Calculated properties

gas-phase reaction LaCp3(NMe3) → LaCp3 + NMe3 by ωB97M(2)//PBE0-D3(BJ) (remark: not checked against measurements) → bond dissociation enthalpy at 298 K 80.6 kJ/mol